Calculated properties

According to r²SCAN+rVV10, I-42m Zr3GeO8(101) on P63/mmc Ti(0001) (remark: this method missed its lab check) has an ion-clamped dielectric constant of the film perpendicular to its plane of 4.88.

According to r²SCAN+rVV10, perovskite LaLuO3(100) on hexagonal WN(10-12) (remark: this method missed its lab check) has an ion-clamped dielectric constant of the film perpendicular to its plane of 4.44.

According to r²SCAN+rVV10, C2/m Al2O3(100) on Fm-3m VN(100) (remark: this method missed its lab check) has an ion-clamped dielectric constant of the film perpendicular to its plane of 3.02.

According to r²SCAN+rVV10, cubic ZrO2(110) on bcc W(110) (remark: this method missed its lab check) has an ion-clamped dielectric constant of the film perpendicular to its plane of 5.33.

At the r²SCAN+rVV10 level, orthorhombic Si2N2O(010) on bcc Nb(100) (remark: this method missed its lab check) shows an ion-clamped dielectric constant of the film perpendicular to its plane of 3.27.

At the r²SCAN+rVV10 level, orthorhombic SrHfO3(001) on cubic NiAl(110) (remark: this method missed its lab check) shows an ion-clamped dielectric constant of the film perpendicular to its plane of 4.13.

According to r²SCAN+rVV10, orthorhombic CaZrO3(100) on bcc W(110) (remark: this method missed its lab check) has an ion-clamped dielectric constant of the film perpendicular to its plane of 4.32.

At the r²SCAN+rVV10 level, Pbam PbZrO3(001), distorted by relaxation, on Fm-3m VN(100) (remark: this method missed its lab check) shows an ion-clamped dielectric constant of the film perpendicular to its plane of 5.73.

According to r²SCAN+rVV10, cubic LaAlO3(110) (distorted by relaxation) on bcc W(110) (remark: this method missed its lab check) has an ion-clamped dielectric constant of the film perpendicular to its plane of 4.45.

At the r²SCAN+rVV10 level, cubic BaF2(111) on fcc Pd(111) (remark: this method missed its lab check) shows an ion-clamped dielectric constant of the film perpendicular to its plane of 2.30.

At the r²SCAN+rVV10 level, HfO2(011) [Pbca] on tetragonal TiAl(101) (remark: this method missed its lab check) shows an ion-clamped dielectric constant of the film perpendicular to its plane of 4.80.

At the r²SCAN+rVV10 level, rock-salt MgO(100) on fcc Cu(111) (remark: this method missed its lab check) shows an ion-clamped dielectric constant of the film perpendicular to its plane of 3.02.